First-principles data

(1 0 1)-oriented Cs<sub>2</sub>Ga<sub>3</sub> surface (I4/mmm), film thickness 5.8 Å | r2SCAN | γ<sub>surf</sub> 0.15 J/m^2
K<sub>2</sub>CuP (Cmcm), neutral P<sub>Cu</sub> defect, pure-element reservoirs, 32-atom supercell | PBEsol | formation energy 0.44 eV
B-V<sub>2</sub>O<sub>5</sub> (C2/c) | HSE06 | calculated widest DOS gap near the Fermi level E<sub>F</sub> 2.782 eV | calculated energy of the lowest unoccupied state relative to the highest occupied state 2.782 eV; vs measured: V2O5 (phase not stated): optical gap = 2.2 eV (undoped)
(11-20)-oriented Co<sub>2</sub>Pt<sub>2</sub>Ni<sub>3</sub> surface (R3m), film thickness 6.5 Å | PBEsol | γ<sub>surf</sub> 2.39 J/m^2